| compound | symmetry | system | method | remark | result |
|---|---|---|---|---|---|
| AsS2 | P2_1 | - | HSE06 + SOC | - | undoped electrical conductivity over relaxation time along the best-conducting direction at 900 K 4.3e-05 ×10¹⁸ per Ω m s; σ2/τ (undoped, 900 K) 9.8e-06 ×10¹⁸ per Ω m s; σ3/τ (undoped, 900 K) 5.2e-06 ×10¹⁸ per Ω m s |
| wolframite-type MgMoO4 | P2/c | Co on Mg's site, in the growth that favours it most | r²SCAN with HSE06 band edges | further charges may be stable | E_f(q = 0, EF = E_VBM) 0.02 eV |
| Ge3Sb4O12 | I-43d | at 300 K | DFT (r2SCAN) | - | ω at 50% κph accumulation (100 nm grains) 39 cm⁻¹; ω at 90% κph accumulation (100 nm grains) 142 cm⁻¹ |
| Tl4YNp3S8 | R-3m | - | r²SCAN+rVV10 | - | computed Eg (with SOC) 0.70 eV |
| Mg2IrAu | P4/mmm | 197Au Mössbauer spectrum | DFT (r2SCAN) | - | Mössbauer quadrupole splitting of gold -2.59 mm/s; Vzz at the Au nucleus -24.4 ×10²¹ V/m²; Au quadrupolar asymmetry parameter ηQ 0.00 |
| KHg(SCN)3 | P21/m | - | DFT (r2SCAN) | - | Vzz at the Hg nucleus -36.2 ×10²¹ V/m²; Hg quadrupolar asymmetry parameter ηQ 0.17 |
| BaIr2B2 | Fddd | 193Ir Mössbauer parameters | DFT (r2SCAN) | - | Mössbauer quadrupole splitting of iridium 5.69 mm/s; Vzz at the Ir nucleus 36.2 ×10²¹ V/m²; Ir quadrupolar asymmetry parameter ηQ 0.34 |
| CuInZrSe3 | Cmcm | holes | r²SCAN + SOC | The undoped crystal's own electrons and holes change the coefficient by 10 μV/K or more up to 10¹⁹ per cm³ at 600 K and up to 10²⁰ at 900 K, and the second set's often at heavier doping and lower temperature too. Those values, of which some even have their sign reversed, hang on the gap, and on giving electrons and holes the same relaxation time. r2SCAN usually makes a gap too narrow | thermopower at 900 K for a doping level of 1e+18 cm⁻³ -1 uV/K |
| perovskite strontium hafnium sulfide | Pnma | hole carriers | r²SCAN + SOC | - | peak thermoelectric power factor per relaxation time at room temperature 5.5 ×10¹⁰ W/(m K² s) |
| KNiCoF6 | C2 | - | r²SCAN+U | - | 3p-projected electron count per K site in the occupied bands 6.0; occupied K 3p band centre relative to the VBM -9.96 eV; 3d-projected electron count per Ni site in the occupied bands 8.1; occupied Ni 3d band centre relative to the VBM -1.39 eV; 3d-projected electron count per Co site in the occupied bands 6.6; occupied Co 3d band centre relative to the VBM -4.74 eV |
| Ba3AlSb3 | Cmce | - | HSE06 + SOC | - | Seebeck coefficient along b at zero doping and T = 600 K 64 uV/K; Seebeck coefficient along b at zero doping and T = 900 K 47 uV/K; Seebeck coefficient along c at zero doping and T = 600 K -5 uV/K |
| La4Zn2S | C2/m | - | DFT (r2SCAN) | - | Vzz at the Zn nucleus -4.64 ×10²¹ V/m²; Zn quadrupolar asymmetry parameter ηQ 0.21; absolute value of the nuclear quadrupole coupling constant of zinc 13.7 MHz; highest zero-field quadrupole resonance frequency of the Zn nuclei 4.07 MHz; Vzz at the S nucleus 0.60 ×10²¹ V/m²; S quadrupolar asymmetry parameter ηQ 0.32 |
| InBi4 | C2/m | - | r²SCAN+rVV10 | - | bulk modulus B 29.0 GPa; universal anisotropy index (5G_V/GR + KV/KR − 6) 14 |
| Ba2IrAu3Sn4 | P-4m2 | - | DFT (r2SCAN) | - | Vzz at the Ir nucleus 3.65 ×10²¹ V/m²; Ir quadrupolar asymmetry parameter ηQ 0.00 |
| In2O3 | Pbcn | interstitial In, in the growth that favours it most | r²SCAN with HSE06 band edges | further charges may be stable | E_f(q = +2, EF = E_VBM) -1.06 eV; E_f(q = +1, EF = E_VBM) 1.36 eV |
| V2Ni3Si | P6_3/mmc | - | r²SCAN + SOC | - | orbital magnetic moment of vanadium with spins along c -0.001 μ_B; orbital magnetic moment of nickel with spins along c 0.020 μ_B |